[r2SCAN with semicore states] amorphous indium gallium zinc oxide with an atomic ratio of In:Ga:Zn = 3:1:1, 14 Zn atoms, pristine structure from quench run 7 (remark: such values missed their lab check; a learned potential made the glass): mean absolute ⁶⁷Zn quadrupolar coupling constant C_Q over all sites = 23.4 MHz, average magnitude of C_Q(⁶⁷Zn) for the 11 Zn atoms bonded to 4 O = 23.4 MHz, average magnitude of C_Q(⁶⁷Zn) for the 3 Zn atoms bonded to 5 O = 23.4 MHz